First-principles data

- LaCu2InO4 in P-3m1, -1.5% biaxial strain in the (0001) plane: SevenNet-0 (machine-learned potential) (remark: without LO-TO splitting) highest phonon wavenumber at q = 0 (without LO–TO splitting) 751 cm-1
- Sc2HfGaC in P4/mmm: PBEsol C33 329.7 GPa, C44 86.00 GPa, isotropically averaged Drude plasma energy 3.220 eV, ab-plane unscreened plasma frequency 3.046 eV, c-axis unscreened plasma energy 3.544 eV, directionally averaged resistivity–mean free path product 20.31 10⁻¹⁶ Ω m²
- K3H2F in No. 71, at p = 1.5 GPa: LDA calculated band gap Eg 3.44 eV
- ordered HgGa0.5Al0.5 in No. 12, lattice parameters set to Zn2GaAl values: HSE06 electronic DOS in a window of about ±0.2 eV centered on the Fermi energy 0.267 states/eV per atom, mean carrier speed at the Fermi energy 14.01 10⁵ m/s
- BaCdAgGe2 in I-4m2: PET-OMAD-S (machine-learned potential) incompressibility 57 GPa
- ordered Zn0.5Cd0.5Ga2O4 in No. 12, sheared by +2.4% between the [001] and [010] axes: r²SCAN static εr 12.6
- BaAu2O4 in No. 88, uniaxially strained by -1.2% along [001]: PBE0 calculated Eg^dir 3.932 eV
- NaAgCdSiO4 in No. 82: HSE06 calculated Eg^dir 2.879 eV
- ZrCo3B in No. 221, lattice parameters set to ZrRh3B values: LDA calculated band gap Eg 0.00 eV
- Ca2IrZnC in No. 123: HSEsol (remark: without LO-TO splitting) highest phonon wavenumber at q = 0 (without LO–TO splitting) 787 cm-1
- Au2SrSnCl6 in No. 148: HSE06 calculated band gap Eg 3.40 eV
- ordered Cd0.75Hg0.25S0.5Se0.5 in No. 160, +3% biaxial strain in (10-10), no Poisson relaxation: Stillinger-Weber (force field) lowest optical-branch frequency at the BZ center (negative for an imaginary mode) 45.23 cm-1
- beta-BaHfP2O8, (0001) biaxial strain, ε = -0.75%: PBEsol energy relative to the unstrained structure 1.184 meV atom⁻¹, direction-averaged in-plane stress σip (positive for tension) -1.711 GPa
- Bi3AlSe6 in No. 160: HSE06+D3(BJ) calculated band gap Eg 0.67 eV
- CaAgAsO4 in No. 63: HSE06 calculated Eg^dir 4.099 eV
- K3F2Cl in No. 164: PET-MAD-S 1.6 (machine-learned potential) lowest optical-branch frequency at the BZ center (negative for an imaginary mode) 87.85 cm-1
- Ta4GaC2As in No. 187: LDA atomic volume 13.8 Å3/atom
- layered perovskite Sr2VO4, (100) biaxial strain, ε = +0.8%: r²SCAN lowest optical-branch frequency at the BZ center (negative for an imaginary mode) 123.7 cm-1
- Ga6N2P2SbAs in No. 1: r²SCAN lowest optical-branch frequency at the BZ center (negative for an imaginary mode) 74.97 cm-1
- ordered BaLaIn0.5Ga1.5Al2 in No. 107: PET-OMat-S (machine-learned potential) atomic volume 27.5 Å3/atom
- NaMgSb in P4/nmm: PET-OMat-S+D3(BJ) (machine-learned potential) formation energy from the elements -0.50 eV atom⁻¹
- Au3InSb2 in I4/mmm: PET-OMat-S (machine-learned potential) (remark: without LO-TO splitting) highest phonon wavenumber at q = 0 (without LO–TO splitting) 136 cm-1
- YNiGa in P63/mmc: r²SCAN atomic volume 18.5 Å3/atom
- In3B2As5 in No. 44: LDA atomic volume 20.9 Å3/atom